Task: estimate the r²SCAN result for Ga substituting for Al (site 2 of 2) in TaCo4Al3 (I4/mmm) (1 in 12).
Answer: electronic density of states near the Fermi level (within about 0.4 eV) 0.339 states/eV per atom, spin polarization ratio near the Fermi energy 37.23 %, total magnetic moment per cell 9.37 μB and max. atomic spin moment ms 0.782 μB

Q: What does r2SCAN+rVV10 give for Ti2WCuAl8 (Amm2)?
A: The electronic density of states near the Fermi level (within about 0.4 eV) is 0.403 states/eV per atom.

Task: estimate the LAK result for Cl substituting for S (next to 4 Mg) in Mg3Cd3S2Se4 (P3m1) (1 in 8) (remark: doubtful: the moment doesn't fit the electron count, so bands are partly filled on this k-mesh).
Answer: total magnetic moment per cell 0.556 μB and max. atomic spin moment ms 0.019 μB

Task: estimate the LDA result for neutral Cl on the Br site (site 2 of 2) in Cs2IrClBr5 (I4mm) (36-atom cell).
Answer: electronic density of states near the Fermi level (within about 0.4 eV) 0.779 states/eV per atom, spin polarization ratio near the Fermi energy -20.72 %, total magnetic moment per cell 3.83 μB and max. atomic spin moment ms 0.524 μB

Q: What does r2SCAN+D3(BJ) give for the (100) face of Ba2YO3F (P4/nmm) (8.7 Å film)?
A: The VBM depth below vacuum is 3.87 eV.

Task: estimate the B3LYP result for Ca2SnO4 (Pbam).
Answer: calculated largest Eg near the Fermi energy 4.819 eV and calculated E_LUMO − E_HOMO 4.819 eV
In the lab, Ca2SnO4 (Pbam) shows a band gap of 5.05 eV.

Q: What does r2SCAN+SOC give for the (001) surface of Ir2In5 (C2/c) (3.8 Å film)?
A: The workfunction is 4.08 eV.

Q: What does r2SCAN+SOC give for the (100) face of SrAuCuGe2 (I-4m2) (8.7 Å film)?
A: The workfunction is 3.98 eV.

Q: What does HSE06 give for the (110) face of Nb2W6Mo3 (C2/m) (13.2 Å film)?
A: The electronic density of states near the Fermi level (within about 0.2 eV) is 0.501 states/eV per atom.

Task: estimate the HSE06 result for C substituting for N in Zn2GeSiN4 (I-42m) (1 in 16) (remark: doubtful: the run may have ended in a false, metastable or unconverged electronic or spin state).
Answer: calculated largest Eg near the Fermi energy 2.063 eV, calculated E_LUMO − E_HOMO 0.000 eV, total magnetic moment per cell 0.000 μB and max. atomic spin moment ms 0.000 μB

Q: What does HSE06 give for neutral Zn on the Se site (next to 4 Zn) in Hg2Zn2Se3Te (P-4m2) (32-atom cell)?
A: The calculated E_LUMO − E_HOMO is 0.000 eV.

Task: estimate the r2SCAN+rVV10 result for V3Al (Pm-3n).
Answer: electronic density of states near the Fermi level (within about 0.4 eV) 1.214 states/eV per atom, spin polarization ratio near the Fermi energy -12.56 % and max. atomic spin moment ms 0.439 μB

Q: What does r2SCAN+SOC give for the (100) face of BaIrPdIn2 (P4/nmm) (9.3 Å film)?
A: The electronic density of states near the Fermi level (within about 0.2 eV) is 0.558 states/eV per atom.

Task: estimate the TM result for Pt3TeSe5 (Cm) (remark: doubtful: it includes the strain energy of another functional's geometry).
Answer: formation energy per atom -0.35 eV per atom

Task: estimate the AM05+U+SOC result for Fe substituting for Mg in spinel Mg2GeO4 (1 in 16).
Answer: total magnetic moment per cell 3.999 μB, max. atomic spin moment ms 3.713 μB and highest atom-resolved orbital moment mL in absolute value 0.005 μB

Q: What does optB88-vdW give for Zn substituting for In (9-fold site) in Ni2AgIn (P-6m2) (1 in 9)?
A: The electronic density of states near the Fermi level (within about 0.4 eV) is 0.949 states/eV per atom.